When an O vacancy near the interface of amorphous Al2O3 on SnO(001) (1.1 Å into the amorphous Al2O3 from interface 1) is calculated with HISS (remark: one site in one model; shallow levels aren't counted), the stable charge across the gap of SnO is 0.00 e.